We ran r2SCAN + SOC + Boltzmann transport with a constant mean free path on LaNi2Sn2 in P4/nmm, No. 129 (after r2SCAN structural relaxation) (remark: the same calculation in r2SCAN missed its lab check) and found that its ordinary Hall coefficient R0 at 295 K in a weak field parallel to a (negative for electron-like carriers) is 1.40 ×10⁻¹⁰ m³/C, its normal Hall coefficient at 295 K in a weak magnetic field parallel to c (negative for n-type conduction) is -0.411 ×10⁻¹⁰ m³/C and its 295 K ordinary Hall coeff. (low field, avg. over directions, − for electrons, + for holes) is 0.793 ×10⁻¹⁰ m³/C.